Calculated properties

P42/nmc-phase Hf0.5Zr0.5O2 whose cation sites are 6.25% Pr and whose O sites are 1.56% vacant, the vacancies compensating the dopant (fully relaxed, single Hf15Zr15Pr2O63 SQS) was studied in r2SCAN+rVV10 (remark: the tetragonal cell is distorted, and is tetragonal only on average), where its mean Bader charge of Pr equals 2.23 e, its mean Bader charge of Hf equals 2.73 e, its mean Bader charge of Zr equals 2.69 e and its mean Bader charge of O equals -1.36 e.